According to CCSD(T)//ωB97X-D3(BJ), the silylation channel of the gas-phase CuCl + Si₂H₆ reaction leading to Cu(SiH₃) + SiH₃Cl (remark: not checked against measurements; the saddle lies below the separated products; its basis overbinds saddles with such heavy atoms, so the barrier is probably too low) has a ΔH‡ (298 K, singlet path, vs. separated reactants) of -30.1 kJ/mol.
According to PBE0-D3(BJ), the gas-phase reaction GaMe2(iBu) → GaHMe2 + Me2C=CH2 (remark: the same calculation in ωB97M-V missed its lab check) has a ΔH^‡(298 K), single step of 120.3 kJ/mol and a STS − S_reactants at 298 K and 1 bar, single step of -30 J/(mol K).
At the CCSD(T)//ωB97X-D3(BJ) level, RhCl(CO)₂ + CH₃OH → RhH(CH₃O)Cl(CO)₂ (gas phase, oxidative addition) (remark: the same calculation in ωB97M-V missed its lab check on activation energies; its basis overbinds saddles with such heavy atoms, so the barrier is probably too low) shows a ΔH‡ (298 K, singlet path, vs. separated reactants) of 65.2 kJ/mol.
According to ωB97M(2)//PBE0-D3(BJ), the gas-phase reaction Rh(allyl)(cod) + NH3 → Rh(NH2)(cod) + propene (cod: 1,5-cyclooctadiene) (remark: not checked against measurements; the saddle lies below the separated products; the barrier from the reactants' complex may be much higher) has a ΔH‡ (298 K), one step, relative to separated reactants of 81.5 kJ/mol.
At the CCSD(T)//ωB97X-D3(BJ) level, the gas-phase silylation HfF4 + Si2H6 → Hf(SiH3)F3 + SiH3F (remark: not checked against measurements; its basis overbinds saddles with such heavy atoms, so the barrier is probably too low) shows a ΔH‡ (298 K, singlet path, vs. separated reactants) of 139.7 kJ/mol.
According to PW6B95-D3(BJ)//ωB97X-D3(BJ), the gas-phase abstraction MoH2Cp2 + CH3 → MoHCp2 + CH4 (remark: the same calculation in ωB97M-V missed its lab check on activation energies) has an activation enthalpy at 298 K relative to the separated reactants on the doublet surface of 0.8 kJ/mol.
At the PW6B95-D3(BJ)//ωB97X-D3(BJ) (ωB97X-V for some structures) level, the gas-phase reaction MoO2Br2 + SiH(NH2)3 → MoH(O)2Br + SiBr(NH2)3 (second reactant: a molecular model of a hydride on nitride; surface modeled: silicon nitride) (remark: not checked against measurements; the saddle lies below the separated products; another of the model's groups binds in the highest saddle, which may lie too low) shows a ΔH‡ (298 K, singlet path, vs. separated reactants) of 13.0 kJ/mol.
According to r2SCAN-D4//ωB97X-D3(BJ), the gas-phase reaction MoH2Cp2 + Si(OH)(OSiH3)3 → MoHCp2(OH) + SiH(OSiH3)3 (second reactant: a molecular model of a lone silanol; surface modeled: silica) (remark: not checked against measurements) has a ΔH‡ (298 K, singlet path, vs. separated reactants) of 173.3 kJ/mol.
At the RPBE//PBE0-D3(BJ) level, the gas-phase reaction Al(CH3CH(CH2)CH3)2(MeCp) → Al(CH3CH(CH2)CH3)(MeCp)(CH3) + CH3CHCH2 (remark: the same calculation in ωB97M-V missed its lab check on main-group barriers; a bond opens before this saddle, over an unknown barrier) shows a ΔH‡_298 (single step) of 147.4 kJ/mol.
At the PBE0-D3(BJ)//ωB97M-V level, the gas-phase reaction BiH2Br → BiH + HBr (remark: not checked against measurements; the products need a change of spin) shows a ΔH^‡(298 K), single step of 129.2 kJ/mol.
At the r2SCAN-D4//ωB97X-D3(BJ) level, the gas-phase formation of NbHF₄ and SiHCl₂F from NbF₅ and SiH₂Cl₂ via ligand exchange (remark: not checked against measurements) shows a ΔH‡ (298 K, singlet path, vs. separated reactants) of 55.8 kJ/mol.
According to PBE0-D3(BJ)//ωB97X-D3(BJ), MoCl₄ + H₂O → MoH(OH)Cl₄ (gas phase, oxidative addition) (remark: the same calculation in ωB97M-V missed its lab check on activation energies) has a ΔH‡ (298 K, singlet path, vs. separated reactants) of 203.9 kJ/mol.